amorphous SiO2 with 4.1 OH per nm², C atom (in C2H4O; bonded to 3 H and C) of reacted MeCHO (inserted into a surface Si-O bond), coverage 0.69 per nm² | HSE06 ΔSCF on r2SCAN+rVV10 geometries (remark: not checked against measurements; one small patch, and a learned potential made the glass; the surface is metastable, as it has a lower form; other products may be lower) | core-level C 1s binding-energy shift (relative to C bonded to 3 H and C in gaseous MeCHO) -1.01 eV